a-InGaZnO4, O atom (bonded to 1 In and 2 Zn; to 1 In and 3 Zn without the defect; 1.77 Å from the defect) at an O vacancy holding two H (charge +2; as one H on metal and a hydroxyl; the missing O was bonded to 3 In and 1 Ga; nearest metals In at 2.1 Å, In at 2.2 Å, Ga at 2.3 Å, In at 2.4 Å and Ga at 3.4 Å) / DFT-r2SCAN (remark: not checked against measurements; a learned potential made the glass; without the cell's charged background, about 0.2 eV higher per unit of positive charge; with the core hole its sign may differ) / initial-state O 1s binding-energy shift (relative to its element's mean in the defect-free film): -0.39 eV / initial-state O 1s binding-energy shift (relative to the same atom without the defect): -0.14 eV